r2SCAN predicts that cleavage through a sheet of interstitial H in the (10-10) plane of AlN in P63mc (wurtzite structure, 3.24 H per nm² or 1 per 2 primitive cells of the plane, neutral cell, cut between atomic planes 1.79 Å apart, with Al and N outermost on both sides, with H on the relaxed surface after cleaving) has a H Bader charge of 0.39 e, a shortest hydrogen-nitrogen distance of 1.022 angstrom, a signed perpendicular distance Δz of H above the outermost atom of the host of 0.83 angstrom and an atomic magnetic moment of hydrogen of 0.00 Bohr magnetons.
r2SCAN gives an O vacancy holding one H in amorphous In-Ga-Zn oxide (In:Ga:Zn = 2:3:1) (charge 0, with H bonded to Ga at 1.63 Å, In at 2.07 Å, and 2.61 Å from the nearest O) (remark: a learned potential made the glass) a H Bader charge of -0.44 e.
r2SCAN gives cleavage fracture along a (111) sheet of H_i defects in Si in Fd-3m, cubic (15.61 H per nm² or 2 per primitive cell of the plane, neutral cell, cut between atomic planes 2.36 Å apart, with H in the crystal before cleaving) (remark: the guests by themselves already part the crystal) a H Bader charge of -0.63 e, a shortest hydrogen-silicon distance of 1.494 angstrom and an expansion perpendicular to the sheet of 3.25 angstrom.
r2SCAN predicts that an additional H atom in a-Ti35Al15N50 (in one cell, at the most stable site, with nearby atoms Al 1.72, Al 1.87, Ti 2.24 Å away) (remark: a learned potential made the glass) has a net Bader charge of the hydrogen atom of -0.81 e, a H partial volume (approx.) of -3.0 Å^3 and a maximum host-atom displacement (Al atom) of 0.29 angstrom.